Calculations on the neutral Zn vacancy (V_Zn) in ordered Mg0.5Zn0.5O (P-4m2) (simulation box of 32 atoms) with PBE yield a total spin magnetic moment of the cell of 2 μB and a maximum spin magnetic moment on a single atom of 0.343 μB.
With PBE+D3(BJ), we obtain for Pb substituting for In (Pb_In) in ordered In0.5GaAl0.5O3 (R3) (on 1 of 4 sublattice sites) (remark: doubtful) a total spin magnetic moment of the cell of 0.926 μB.